With HSE06, we obtain for monoclinic HfMoSb4 (010) [#8] (film 5.4 angstroms in thickness) (remark: doubtful) an E_vac − EF of 4.33 eV.

Calculations on tetragonal BaYCo4P4 (101) [#123] (film 14.1 angstroms in thickness) with HSE06 yield a density of states N(E) averaged over approximately EF ± 0.2 eV of 0.260 states/eV per atom.

With r2SCAN, we obtain for the (100) surface of Y2RhSi2 [P4/mbm] (9.7 Å film) an E_vac − EF of 3.38 eV.

Calculations on Ta5Rh4Pd [P4/mmm] with r2SCAN yield a ΔEf of -0.45 eV atom⁻¹.

With PBEsol, we obtain for a neutral palladium monovacancy in tetragonal Ba2Sr2Pd [#123] (simulation box of 30 atoms) a density of states N(E) averaged over approximately EF ± 0.4 eV of 0.928 states/eV per atom.

Calculations on cubic CaLaPt4 [#216] with HSE06 yield a density of states N(E) averaged over approximately EF ± 0.4 eV of 0.510 states/eV per atom.

With HSE06, we obtain for tetragonal Sc5Ru4Rh (110) [#123] (film 9.0 angstroms in thickness) (remark: doubtful: it includes the strain energy of another functional's geometry) a γ_surf of 2.04 J/m2.

Calculations on tellurium-site sulfur in stannite-type Cu2ZnSiTe4 (1/16 substitution) with LDA yield a substitution energy E_sub of -0.76 eV.

With rVV10, we obtain for neutral antisite molybdenum on the tellurium sublattice in rhombohedral ordered MoS0.5SeTe0.5 [#160] (24-atom supercell, referenced to the pure elements) a defect formation enthalpy ΔHf of 3.59 eV.

Calculations on magnesium-site indium in cubic magnesium peroxide (25% In doping) with LAK yield a M_tot per cell of 1 μ_B and a maximum local spin moment of 0.450 μ_B.

With rev-vdW-DF2, we obtain for stibnite antimony trisulfide [#62] a theoretical Eg of 1.21 eV. In the lab, Sb2S3 (Pnma) shows a band gap of 1.72 eV (orthorhombic, 298 K, direct).

With WC, we obtain for zirconium-site vanadium in B1 zirconium nitride (12.5% V doping) a density of states N(E) averaged over approximately EF ± 0.4 eV of 0.336 states/eV per atom, a near-EF spin polarization of -0.59 %, a M_tot per cell of 1.308 μ_B and a maximum local spin moment of 1.375 μ_B.